Computed values

Compound	Space group	Functional	Density of states within about 0.4 eV of the Fermi level [states/eV per atom]
BaLaAu4	No. 65	vdW-DF	0.585
Sr3ZrAl2O9	P-3m1	MS-B86bl	0.540